First-principles data

Crystal; System; Method; Remark; Shortest bond length Cu-Cu [Å]; Longest bond length Cu-Cu [Å]; Shortest bond length Cu-C (to the adsorbate) [Å]; Longest bond length Cu-C (to the adsorbate) [Å]
bare Cu(111) surface; "surface Cu atom (bonded to 9 Cu, and to 2 C of the adsorbate; 0.1 Å above the adsorbate-free surface's top heavy atom) beside reacted MgCp2 (split into C5H5Mg (on Cu) and C5H5 (on Cu)), adsorbate coverage of 1.14 per nm²"; r2SCAN+rVV10; other products may be lower; 2.50; 2.62; 2.30; 2.31